CrB-type NiB, (001) face, 7.4 Å slab
functional: PBE
density of states within about 0.2 eV of the Fermi level: 0.341 states/eV per atom